{"formula": "BaPd4B", "sg": "Pnma, #62", "xc": "MS2", "heat of formation [eV/atom]": -0.43}
{"formula": "Cd8Zn3IrTe12", "sg": "P1, #1", "xc": "r²SCAN+rVV10", "bulk modulus B [GPa]": 47}
{"formula": "InSI", "sg": "Pmmn, #59", "xc": "r²SCAN+rVV10", "G [GPa]": 15, "E [GPa]": 38}
{"formula": "Na4MgF6", "sg": "R-3c", "xc": "DFT-r2SCAN", "G [GPa]": 22, "E [GPa]": 57}